Compound  System  Functional  Remark  Result
Ru (0001), bare  tricarbonyl(1,3-cyclohexadiene)ruthenium adsorbed on a full inhibitor layer of butanethiol (bound by BuSH → C4H9S* + ½ H2; 5.7 per nm²), 1.57 nm² cell  r²SCAN+rVV10  -  closest C···H contact, C of the molecule to H of an inhibitor 2.61 Å; height of the precursor Ru atom above the topmost heavy atom of the undisturbed layer 3.2 Å; adsorbate net charge from Bader analysis 0.00 e
bare W(110)  methoxo(methyl)bis(methylcyclopentadienyl)hafnium adsorbed on a full inhibitor layer of (dimethylamino)trimethylsilane (bound by SiMe3(NMe2) → SiC5H14N* + ½ H2; 2.0 per nm²), 1.48 nm² cell  r²SCAN+rVV10  -  closest C···H contact, C of the molecule to H of an inhibitor 2.53 Å; height of the precursor Hf atom above the topmost heavy atom of the undisturbed layer 3.0 Å; adsorbate net charge from Bader analysis 0.00 e
clean TiN(100) surface  (1-ethyl-1,4-cyclohexadiene)(ethylbenzene)ruthenium adsorbed on a full inhibitor layer of butanethiol (bound by BuSH → C4H9S* + ½ H2; 5.6 per nm²), less one molecule per cell,, 1.78 nm² cell  r²SCAN+rVV10  the reference layer relaxed to a lower form  closest C···H contact, C of the molecule to H of an inhibitor 2.54 Å; height of the precursor Ru atom above the topmost heavy atom of the undisturbed layer 3.1 Å; adsorbate net charge from Bader analysis 0.02 e
a-SiO2 slab with 4.1 surface OH per nm²  Mo(C6H6)2 adsorbed on a full inhibitor layer of (dimethylamino)trimethylsilane (bound by SiMe3(NMe2) + H* → SiC3H9* + C2H7N; 2.8 per nm²), less one molecule per cell,, 1.45 nm² cell  r²SCAN+rVV10  one patch of a glass that a learned potential made; the slab has a lower form  closest C···H contact, C of the molecule to H of an inhibitor 2.67 Å; height of the precursor Mo atom above the topmost heavy atom of the undisturbed layer 1.2 Å; adsorbate net charge from Bader analysis 0.01 e